| Compound | Space group | Case | Functional | Result |
|---|---|---|---|---|
| cubic Co2TiIn | No. 225 | double counting: fixed, bands: r2scan, kelvin: 600 | r²SCAN+DMFT at 600 K with a fixed double counting | magnetic ions' share of the states at the poorer edge of the gap by DMFT, taken as 0 if there is no gap or a wide band sets it 0.00 % |
| Li15PdTe8 | P42/mcm | double counting: fixed, bands: r2scan, kelvin: 600 | r²SCAN+DMFT at 600 K with a fixed double counting | magnetic ions' share of the states at the poorer edge of the gap by DMFT, taken as 0 if there is no gap or a wide band sets it 0.00 % |
| tetragonal La2Fe3Ga14 | No. 107 | double counting: fixed, bands: r2scan, kelvin: 600 | r²SCAN+DMFT at 600 K with a fixed double counting | magnetic ions' share of the states at the poorer edge of the gap by DMFT, taken as 0 if there is no gap or a wide band sets it 0.00 % |
| orthorhombic YFeC | No. 62 | double counting: fixed, bands: pbesol, kelvin: 600 | PBEsol+DMFT at 600 K with a fixed double counting | magnetic ions' share of the states at the poorer edge of the gap by DMFT, taken as 0 if there is no gap or a wide band sets it 0.00 % |
| ZrCo5Rh4 | P4/m | double counting: fixed, bands: r2scan, kelvin: 600 | r²SCAN+DMFT at 600 K with a fixed double counting | magnetic ions' share of the states at the poorer edge of the gap by DMFT, taken as 0 if there is no gap or a wide band sets it 0.00 % |
| orthorhombic ThFe2AlC | No. 63 | double counting: fixed, bands: pbesol, kelvin: 600 | PBEsol+DMFT at 600 K with a fixed double counting | magnetic ions' share of the states at the poorer edge of the gap by DMFT, taken as 0 if there is no gap or a wide band sets it 0.00 % |
| cubic Mn2TiGa | No. 225 | double counting: fixed, bands: pbesol, kelvin: 600 | PBEsol+DMFT at 600 K with a fixed double counting | magnetic ions' share of the states at the poorer edge of the gap by DMFT, taken as 0 if there is no gap or a wide band sets it 0.00 % |
| trigonal Nb2MnH2 | No. 147 | double counting: fixed, bands: r2scan, kelvin: 600 | r²SCAN+DMFT at 600 K with a fixed double counting | magnetic ions' share of the states at the poorer edge of the gap by DMFT, taken as 0 if there is no gap or a wide band sets it 0.00 % |
| Hf5MoN6 | C2/m | - | PBEsol+DMFT at 600 K | magnetic ions' share of the states at the poorer edge of the gap by DMFT, taken as 0 if there is no gap or a wide band sets it 0.00 % |
| orthorhombic nickel monosilicide | No. 62 | double counting: fixed, bands: pbesol, kelvin: 600 | PBEsol+DMFT at 600 K with a fixed double counting | magnetic ions' share of the states at the poorer edge of the gap by DMFT, taken as 0 if there is no gap or a wide band sets it 0.00 % |
| V7CrGa4N4 | P-3m1 | - | PBEsol+DMFT at 600 K | magnetic ions' share of the states at the poorer edge of the gap by DMFT, taken as 0 if there is no gap or a wide band sets it 0.00 % |
| monoclinic FePdSb4 | No. 10 | double counting: fixed, bands: r2scan, kelvin: 600 | r²SCAN+DMFT at 600 K with a fixed double counting | magnetic ions' share of the states at the poorer edge of the gap by DMFT, taken as 0 if there is no gap or a wide band sets it 0.00 % |
| orthorhombic KSrNbVO6 | No. 70 | double counting: following, bands: pbesol, kelvin: 600 | PBEsol+DMFT at 600 K | magnetic ions' share of the states at the poorer edge of the gap by DMFT, taken as 0 if there is no gap or a wide band sets it 0.00 % |
| hexagonal Ti4MnC3 | No. 194 | double counting: fixed, bands: r2scan, kelvin: 600 | r²SCAN+DMFT at 600 K with a fixed double counting | magnetic ions' share of the states at the poorer edge of the gap by DMFT, taken as 0 if there is no gap or a wide band sets it 0.00 % |
| orthorhombic Sr3Fe2B4C4AsP | No. 41 | u: 5.6, double counting: fixed, bands: pbesol, kelvin: 600 | PBEsol+DMFT at 600 K with U = 5.6 eV and a fixed double counting | magnetic ions' share of the states at the poorer edge of the gap by DMFT, taken as 0 if there is no gap or a wide band sets it 0.00 % |
| Co7Pt2B | Cmcm | double counting: fixed, bands: pbesol, kelvin: 600 | PBEsol+DMFT at 600 K with a fixed double counting | magnetic ions' share of the states at the poorer edge of the gap by DMFT, taken as 0 if there is no gap or a wide band sets it 0.00 %; mean lasting moment of the Co atoms by DMFT 1.02 μB |
| Sc3TiPd4Sb4 | P-43m | double counting: fixed, bands: r2scan, kelvin: 600 | r²SCAN+DMFT at 600 K with a fixed double counting | magnetic ions' share of the states at the poorer edge of the gap by DMFT, taken as 0 if there is no gap or a wide band sets it 0.00 % |
| Co8NiPd | P4/m | double counting: fixed, bands: pbesol, kelvin: 600 | PBEsol+DMFT at 600 K with a fixed double counting | magnetic ions' share of the states at the poorer edge of the gap by DMFT, taken as 0 if there is no gap or a wide band sets it 0.00 %; mean lasting moment of the Co atoms by DMFT 1.25 μB |
| monoclinic Li4Ni3Pd3Nb2O16 | No. 8 | - | r²SCAN+DMFT at 600 K | magnetic ions' share of the states at the poorer edge of the gap by DMFT, taken as 0 if there is no gap or a wide band sets it 0.00 % |
| tetragonal La2CoN2 | No. 139 | double counting: fixed, bands: pbesol, kelvin: 600 | PBEsol+DMFT at 600 K with no U on the anions and a fixed double counting | magnetic ions' share of the states at the poorer edge of the gap by DMFT, taken as 0 if there is no gap or a wide band sets it 0.00 % |
| trigonal K3TlTi2Nb2Te8 | No. 164 | double counting: fixed, bands: pbesol, kelvin: 600 | PBEsol+DMFT at 600 K with a fixed double counting | magnetic ions' share of the states at the poorer edge of the gap by DMFT, taken as 0 if there is no gap or a wide band sets it 0.00 % |
| orthorhombic Ni2Pd3Au | No. 38 | double counting: fixed, kelvin: 600 | PBEsol+DMFT at 600 K with a fixed double counting | magnetic ions' share of the states at the poorer edge of the gap by DMFT, taken as 0 if there is no gap or a wide band sets it 0.00 % |
| tetragonal CoNiPt2 | No. 123 | double counting: fixed, kelvin: 600 | PBEsol+DMFT at 600 K with a fixed double counting | magnetic ions' share of the states at the poorer edge of the gap by DMFT, taken as 0 if there is no gap or a wide band sets it 0.00 % |
| tetragonal MnNb8O7 | No. 123 | double counting: following, bands: pbesol, kelvin: 600 | PBEsol+DMFT at 600 K | magnetic ions' share of the states at the poorer edge of the gap by DMFT, taken as 0 if there is no gap or a wide band sets it 0.00 % |